EuSbO4 in #14 by r2SCAN meta-GGA => sizes of spin moments (with spin-orbit coupling, Eu) 5.91 μB, net spin moment (with spin-orbit coupling) 5.97 μB per formula unit